| Formula | Symmetry | Case | Method | Result |
|---|---|---|---|---|
| tetragonal CoPt7Si2 (cobalt platinum silicide) | I4/mmm, #139 | - | LAK | mean density of states in a window of roughly ±0.2 eV centred on E_F 0.425 states/eV per atom; electron spin polarization in an energy window around E_F -19.25 %; largest on-site spin moment 2.485 Bohr magnetons |
| rhombohedral Sr2CoGe (strontium cobalt germanide) | R3m, #160 | on the lattice of Sr2IrGe | HSE06 | mean density of states in a window of roughly ±0.2 eV centred on E_F 0.669 states/eV per atom |
| TaNi2P2 | P-3m1 | - | HSE06 | mean density of states in a window of roughly ±0.2 eV centred on E_F 0.341 states/eV per atom |
| monoclinic FeCo2Ge4 (iron cobalt germanide) | C2/m, #12 | +2.4% biaxial strain in the (001) plane, other dimensions held | PBEsol | mean density of states in a window of roughly ±0.2 eV centred on E_F 0.549 states/eV per atom; electron spin polarization in an energy window around E_F -22.63 %; largest on-site spin moment 0.384 Bohr magnetons; strain energy 14.30 meV per atom; average in-plane stress (σ_xx + σ_yy)/2 (tensile > 0) 6.425 GPa |
| tetragonal Br4 Cl2 Cs2 Ir1 | I4/mmm, #139 | - | BLYP | mean density of states in a window of roughly ±0.2 eV centred on E_F 0.904 states/eV per atom; electron spin polarization in an energy window around E_F -57.88 %; largest on-site spin moment 0.493 Bohr magnetons |
| WSn2S5Se | P3m1 | - | rev-vdW-DF2 | mean density of states in a window of roughly ±0.2 eV centred on E_F 0.187 states/eV per atom |
| TiSiP | P4/nmm | - | TPSS | mean density of states in a window of roughly ±0.2 eV centred on E_F 0.354 states/eV per atom |
| tetragonal Sc-Nb-Mn compound ScNbMn2 | P4/mmm, #123 | - | PBEsol+SOC | mean density of states in a window of roughly ±0.2 eV centred on E_F 1.063 states/eV per atom; largest on-site spin moment 0.903 Bohr magnetons; largest orbital moment magnitude on any atom 0.021 Bohr magnetons |
| MnFe3PdNi3 | Imm2 | - | PBEsol | mean density of states in a window of roughly ±0.2 eV centred on E_F 0.906 states/eV per atom; electron spin polarization in an energy window around E_F -26.77 %; largest on-site spin moment 2.940 Bohr magnetons |
| tetragonal Hf2Ge (hafnium germanide) | I4/mcm, #140 | +1.5% uniaxial strain along [110] | r²SCAN | mean density of states in a window of roughly ±0.2 eV centred on E_F 0.375 states/eV per atom; strain energy 2.972 meV per atom; stress along the uniaxial loading direction (positive for tension) 3.177 GPa |
| AlSb | R-3m | at 4 GPa | LDA | mean density of states in a window of roughly ±0.2 eV centred on E_F 0.489 states/eV per atom; mean Fermi velocity ⟨v_F⟩ 14.12 10⁵ m/s |
| PtSi4 | Ccce | - | r²SCAN | mean density of states in a window of roughly ±0.2 eV centred on E_F 0.083 states/eV per atom |